Calculated properties

ZrAl3 (R-3m) by hybrid DFT (HSE06) -> calculated band gap 0.0 eV [observed: ZrAl3 (tetragonal, I4/mmm): band gap = 0 eV (a metal, no gap)]
akimotoite (MgSiO<sub>3</sub>), uniaxial [1-100] strain of -1.5% by hybrid DFT (HSE06) -> calculated band gap 8.3 eV [observed: unstrained MgSiO3 (enstatite, Pbca): band gap = 8.8 eV (300 K, normal-incidence specular reflectance)]
KRbAg2ZrTe4 (P2) by DD-RSH-CAM -> calculated smallest direct gap 2.599 eV
HgSc4As4Se (R3m) by DFT (PBEsol) -> formation energy -0.7 eV/atom